{"formula": "Hf7Mg16O32Zr(11-1) slab", "sg": "No. 12", "xc": "DFT (r2SCAN)", "surface energy γ [J/m^2]": 1.3}
{"formula": "Bi3O6Sm(211) slab", "sg": "No. 206", "xc": "DFT (r2SCAN)", "surface energy γ [J/m^2]": 0.5}
{"formula": "GePd5(20-3) slab", "sg": "No. 12", "xc": "RPBE", "surface energy γ [J/m^2]": 1.1}
{"formula": "C3Pb2Zr5(01-12) slab", "sg": "No. 166", "xc": "DFT (r2SCAN)", "surface energy γ [J/m^2]": 1.6}
{"formula": "Ta3W5(321) slab", "sg": "No. 229", "xc": "DFT (r2SCAN)", "surface energy γ [J/m^2]": 3.6}
{"formula": "hcp hafnium(10-13) slab", "sg": "No. 194", "xc": "DFT (r2SCAN)", "surface energy γ [J/m^2]": 2.1}
{"formula": "NZn2Zr4(100) slab", "sg": "No. 227", "xc": "r²SCAN+rVV10", "surface energy γ [J/m^2]": 2.3}
{"formula": "C2Hf3Si(10-10) slab", "sg": "No. 194", "xc": "DFT (r2SCAN)", "surface energy γ [J/m^2]": 2.1}
{"formula": "HgLi4Mg(10-13) slab", "sg": "No. 164", "xc": "DFT (r2SCAN)", "surface energy γ [J/m^2]": 0.6}
{"formula": "columbite magnesium niobate(311) slab", "xc": "DFT (r2SCAN)", "surface energy γ [J/m^2]": 1.1}
{"formula": "Y5Si3N9", "sg": "Cmce", "case": "(110) surface", "xc": "DFT (r2SCAN)", "surface energy γ [J/m^2]": 1.6}
{"formula": "ScTaOs2", "sg": "Fm-3m", "case": "(111) surface", "xc": "DFT (r2SCAN)", "surface energy γ [J/m^2]": 3.1}
{"formula": "Na2O7V2Zn(101) slab", "sg": "No. 113", "xc": "DFT (r2SCAN)", "surface energy γ [J/m^2]": 0.4}
{"formula": "MoPRh(112) slab", "sg": "No. 62", "xc": "DFT (r2SCAN)", "surface energy γ [J/m^2]": 2.1}
{"formula": "Nb7IrGa24", "sg": "P4/mmm", "case": "(211) surface", "xc": "DFT (r2SCAN)", "surface energy γ [J/m^2]": 1.3}
{"formula": "thortveitite-type indium germanate(132) slab", "sg": "No. 12", "xc": "DFT (r2SCAN)", "surface energy γ [J/m^2]": 1.2}
{"formula": "AlCNSi(10-10) slab", "sg": "No. 156", "xc": "DFT (PBEsol)", "remark": "may be polar", "surface energy γ [J/m^2]": 2.7}
{"formula": "BaCrO4", "sg": "I41/a", "case": "(112) surface, no spin", "xc": "DFT (r2SCAN)", "surface energy γ [J/m^2]": 0.4}
{"formula": "Cu4Te4Zr(211) slab", "sg": "No. 215", "xc": "r²SCAN+rVV10", "remark": "may be polar", "surface energy γ [J/m^2]": 0.7}
{"formula": "FeNi2(001) slab", "sg": "No. 71", "xc": "DFT (r2SCAN)", "surface energy γ [J/m^2]": 2.6}
{"formula": "Sc2N", "sg": "Fd-3m", "case": "(211) surface", "xc": "DFT (r2SCAN)", "surface energy γ [J/m^2]": 1.8}
{"formula": "AlInTe3(021) slab", "sg": "No. 9", "xc": "DFT (r2SCAN)", "surface energy γ [J/m^2]": 0.4}
{"formula": "CdHg2S2Se(310) slab", "sg": "No. 36", "xc": "r²SCAN+rVV10", "remark": "perhaps lowered by a distortion", "surface energy γ [J/m^2]": 0.4}
{"formula": "niobium monosulfide(21-31) slab", "sg": "No. 187", "xc": "r²SCAN+rVV10", "surface energy γ [J/m^2]": 1.4}